Computed values

* BaSrGa2F10 in C2: hybrid DFT (HSE06) energy of mixing from SrGaF5 and BaGaF5 in the C2/c structure 2.699 meV/atom